Computed values

At the PBEsol level, neutral Si_{C} (site 1 of 3) in CSi in C2 (30-site supercell) shows a mean outward relaxation of the nearest neighbours around the defect of 0.300 Å and a largest displacement of a host atom of 0.538 Å. At the PBEsol level, GeHfSi in F222 shows an average volume per atom of 16.5 Å³ per atom.